Calculated properties

formula  space group  case  theory  remark  result
dimerized Si(100) (2×1) with a monolayer of Cl, one on each dimer atom  -  surface Si atom (bonded to 3 Si, and to C of the adsorbate; 1.9 Å below the adsorbate-free surface's top heavy atom) beside reacted AlMe2(OiPr) (split into C4H10AlClO (with Cl from the slab, with no bond to the surface) and CH3 (on Si)), coverage 0.85 × 10¹⁴ cm⁻²  r2SCAN on r2SCAN+rVV10 geometries  other products may be lower  ground-state q_Bader(Si) 0.92 e; net Bader charge of the core-ionized silicon atom, core-hole charge included -0.65 e
β-silicon nitride  -  nearest-neighbor C_Si–C_Si pair, in the q = -2 charge state  DFT (r2SCAN)  -  mean Bader charge on 2 Si atoms at 3.2 Å from the defect centre 3.07 e; mean Bader charge on 2 N atoms at 3.4 Å from the defect centre -2.22 e; mean Bader charge on 2 Si atoms at 4.3 Å from the defect centre 3.07 e; mean Bader charge on 2 Si atoms at 4.4 Å from the defect centre 3.08 e; Bader atomic charge at a single N site (distance to defect centre: 5.0 Å) -2.32 e; Bader atomic charge at a single N site (distance to defect centre: 6.0 Å) -2.32 e
CH3-functionalized a-SiO2 with 4.1 Si-CH3 sites per nm²  -  surface Si atom (bonded to 3 O, and to O of the adsorbate; 1.1 Å below the adsorbate-free surface's top heavy atom) beside reacted acetylacetone (enol) (turned into C6H11O2 (with CH3 from the slab, on Si)), coverage 0.69 × 10¹⁴ cm⁻²  r2SCAN on r2SCAN+rVV10 geometries  one small patch, and a learned potential made the glass; other products may be lower  ground-state q_Bader(Si) 3.22 e; net Bader charge of the core-ionized silicon atom, core-hole charge included 3.46 e
bare RuAl(110)  -  Si atom (bonded to H and 3 N) of intact adsorbed SiH(NMe2)3, coverage 1.00 per nm²  r2SCAN on r2SCAN+rVV10 geometries  at best metastable, as a reacted form is lower  ground-state q_Bader(Si) 2.93 e
bare NiSi(010), in the setting Pnma, whose b is the shortest axis  -  surface Si atom (bonded to 4 Ni, and to O of the adsorbate; level with the adsorbate-free surface's top heavy atom) beside reacted N2O (split into N2 (on Ni) and O (on Si)), coverage 0.89 per nm²  r2SCAN on r2SCAN+rVV10 geometries  the thin slab distorts; the surface is metastable, as it has a lower form; other products may be lower  ground-state q_Bader(Si) 1.14 e; net Bader charge of the core-ionized silicon atom, core-hole charge included 0.52 e
clean Si-Co-Si trilayer-terminated CoSi2(111)  -  surface Si atom (bonded to 3 Co and 2 Si, and to C of the adsorbate; level with the adsorbate-free surface's top heavy atom; one of 2 alike) beside reacted hexafluorobutadiene (split into C4F5 (on Co and Si) and F (on Si)), coverage 0.91 × 10¹⁴ cm⁻²  r2SCAN on r2SCAN+rVV10 geometries  other products may be lower  ground-state q_Bader(Si) 1.05 e; net Bader charge of the core-ionized silicon atom, core-hole charge included -0.02 e
sinoite (disilicon dinitride oxide)  -  nearest-neighbor F_O–O_N pair, charge -2, atom: Si with 1 O at 1.76 Å, 1 F at 1.81 Å, 2 N at 1.94 to 1.97 Å and 2 Si at 2.38 to 2.40 Å, 1.2 Å from the defect  DFT (r2SCAN)  -  Si Bader charge q (ground state) 2.70 e; Si Bader charge variation ΔQ with respect to the perfect lattice -0.43 e
4H-silicon carbide  -  nearest-neighbor B_C–F_C pair, 4H host, defect of charge 0 at the C site having 4 Si atoms 1.89 Å away  DFT (r2SCAN)  -  Bader atomic charge at a single Si site (distance to defect centre: 1.7 Å) 1.88 e; mean Bader charge on 2 Si atoms at 2.3 Å from the defect centre 2.55 e; mean Bader charge on 2 Si atoms at 2.4 Å from the defect centre 2.79 e; mean Bader charge on 2 C atoms at 2.4 Å from the defect centre -2.75 e; Bader atomic charge at a single Si site (distance to defect centre: 2.9 Å) 2.74 e; Bader atomic charge at a single C site (distance to defect centre: 3.1 Å) -2.74 e
Si0.5Ge0.5(100)-(2×1), with one H on each dimer atom  -  surface Si atom (bonded to Si and 2 Ge, and to O of the adsorbate; 0.1 Å below the adsorbate-free surface's top heavy atom) beside reacted HCOOH (turned into CH3O2 (with H from the slab, on Si)), coverage 0.82 per nm²  r2SCAN on r2SCAN+rVV10 geometries  one random arrangement of the alloy; other products may be lower  ground-state q_Bader(Si) 1.06 e; net Bader charge of the core-ionized silicon atom, core-hole charge included 0.20 e
pristine Ru(0001)  -  Si atom (bonded to O and 3 C) of intact adsorbed SiMe3(OMe), coverage 0.99 × 10¹⁴ cm⁻²  r2SCAN on r2SCAN+rVV10 geometries  -  ground-state q_Bader(Si) 2.89 e
(0001) face of alpha-phase Al2O3, fluorinated to 15.3 bridging F per nm²  -  Si atom (in SiH2; bonded to 2 H, and to F and Al of the surface) of reacted SiH2 (turned into FH2Si (with F from the slab, on Al)), coverage 0.73 × 10¹⁴ cm⁻²  r2SCAN on r2SCAN+rVV10 geometries  other products may be lower  ground-state q_Bader(Si) 1.53 e; net Bader charge of the core-ionized silicon atom, core-hole charge included 1.26 e; screening electrons gained by the adsorbate with the core hole (Bader count, which overstates charge transfer) 0.40
amorphous InGaZnO4 with 6.9 OH groups/nm²  -  Si atom (bonded to 3 Cl and Si, and to 2 O of the surface) of intact adsorbed Si2Cl6, coverage 0.86 × 10¹⁴ cm⁻²  r2SCAN on r2SCAN+rVV10 geometries  one small patch, and a learned potential made the glass; the surface is metastable, as it has a lower form; at best metastable, as a reacted form is lower; a bond of the surface opens  ground-state q_Bader(Si) 2.73 e; net Bader charge of the core-ionized silicon atom, core-hole charge included 1.89 e; screening electrons gained by the adsorbate with the core hole (Bader count, which overstates charge transfer) 0.38
diamond-cubic germanium  Fd-3m  nearest-neighbor N_Ge–Si_Ge pair, at the measured lattice, charge -1, atom: Si with 1 N at 1.77 Å and 3 Ge at 2.40 to 2.50 Å, part of the defect  DFT (r2SCAN)  -  Si Bader charge q (ground state) 1.10 e
InN  P63mc  Si on In's site at the I2 stacking fault on (0001), charge +1  DFT (r2SCAN)  -  Bader charge of Si at the site nearest the fault plane 3.09 e; distance between silicon and its closest atom, for Si on the site nearest the fault plane 1.808 Å; QTAIM charge of Si at a site remote from the fault 3.10 e; d_NN(Si) far from the fault 1.803 Å